Task: estimate the r²SCAN result for Hg₂Ta₄C₃ (space group No. 164).
Answer: total magnetic moment per atom 0.00 μ_B/atom

Q: What does r²SCAN give for rutile GeO₂ (space group No. 136)?
A: The total magnetic moment per atom is 0.00 μ_B/atom.